Computed values

[r²SCAN] CrHfCN in P4/mmm: density of states within about 0.4 eV of the Fermi level = 0.118 states/eV per atom, largest spin moment on one atom = 2.505 μB